RPBE//rev-vdW-DF2 predicts that NH2/θ-CuAl2(101) (Al/Cu-terminated) (1.41 nm² of surface per periodic cell) (remark: not checked against measurements) has an E_f per adsorbate at 0.7 nm⁻² (average, referenced to NH3(g) and H2(g)) of -0.57 eV and an E_f per adsorbate at 7.1 nm⁻² (average, referenced to NH3(g) and H2(g)) of -0.33 eV. optB88-vdW//rev-vdW-DF2 predicts that B adatom overlayer on Ir(100) (1.19 nm² of surface per periodic cell) has an E_f per adsorbate at 0.8 nm⁻² (average, referenced to BH3(g) and H2(g)) of -2.25 eV, an E_f per adsorbate at 2.5 nm⁻² (average, referenced to BH3(g) and H2(g)) of -2.24 eV, an E_f per adsorbate at 5.0 nm⁻² (average, referenced to BH3(g) and H2(g)) of -2.23 eV and an E_f per adsorbate at 7.6 nm⁻² (average, referenced to BH3(g) and H2(g)) of -2.11 eV. RPBE//rev-vdW-DF2 predicts that Me-amd* on Al-terminated Ni2Al3(10-11) (1.21 nm² cell, Me-amd: N,N'-dimethylacetamidinate) (remark: not checked against measurements) has an average formation energy per adsorbate at a coverage of 0.8 nm⁻², relative to gas-phase CH4, NH3 and H2 of 3.59 eV, an average formation energy per adsorbate at a coverage of 1.7 nm⁻², relative to gas-phase CH4, NH3 and H2 of 3.66 eV, an average formation energy per adsorbate at a coverage of 2.5 nm⁻², relative to gas-phase CH4, NH3 and H2 of 3.94 eV, an average formation energy per adsorbate at a coverage of 3.3 nm⁻², relative to gas-phase CH4, NH3 and H2 of 4.42 eV and an average formation energy per adsorbate at a coverage of 4.1 nm⁻², relative to gas-phase CH4, NH3 and H2 of 5.37 eV. r2SCAN+rVV10//rev-vdW-DF2 gives an overlayer of CN on Al-terminated NiAl(100) (1.0 nm² of surface per periodic cell) (remark: not checked against measurements) an average formation energy per adsorbate at a coverage of 1.0 nm⁻², relative to gas-phase CH4, NH3 and H2 of 1.74 eV, an average formation energy per adsorbate at a coverage of 3.0 nm⁻², relative to gas-phase CH4, NH3 and H2 of 1.95 eV, an average formation energy per adsorbate at a coverage of 4.0 nm⁻², relative to gas-phase CH4, NH3 and H2 of 1.95 eV, an average formation energy per adsorbate at a coverage of 6.0 nm⁻², relative to gas-phase CH4, NH3 and H2 of 1.99 eV, an average formation energy per adsorbate at a coverage of 7.0 nm⁻², relative to gas-phase CH4, NH3 and H2 of 2.13 eV and an average formation energy per adsorbate at a coverage of 8.0 nm⁻², relative to gas-phase CH4, NH3 and H2 of 2.26 eV. rev-vdW-DF2 predicts that OH adsorbed on Rh(100) (1.16 nm² of surface per periodic cell) (remark: lies above a mixture of thinner and denser layers in rev-vdW-DF2) has an E_f per adsorbate at 5.2 nm⁻² (average, referenced to H2O(g) and H2(g)) of -0.50 eV and an E_f per adsorbate at 8.6 nm⁻² (average, referenced to H2O(g) and H2(g)) of -0.38 eV. optB88-vdW//rev-vdW-DF2 predicts that P adatom layer on RuAl(110) terminated by both Al and Ru atoms (1.01 nm² of surface per periodic cell) (remark: not checked against measurements; at best metastable in rev-vdW-DF2) has an E_f per adsorbate at 16.8 nm⁻² (average, referenced to PH3(g) and H2(g)) of -0.71 eV. rev-vdW-DF2 predicts that atomic oxygen on η2-CuAl(001) with Al/Cu termination, b < c < a axis convention (1.23 nm² of surface per periodic cell) (remark: not checked against measurements) has an average formation energy per adsorbate at a coverage of 0.8 nm⁻², relative to gas-phase O2 of -3.71 eV. r2SCAN+rVV10//rev-vdW-DF2 gives SiCl-covered Si/Ti-terminated Ti5Si3(0001) (1.44 nm² of surface per periodic cell) (remark: not checked against measurements; at best metastable in rev-vdW-DF2; lies above a mixture of thinner and denser layers in rev-vdW-DF2; run without spin, with rev-vdW-DF2's change with spin added) an average formation energy per adsorbate at a coverage of 4.2 nm⁻², relative to gas-phase SiH4, HCl and H2 of -1.51 eV.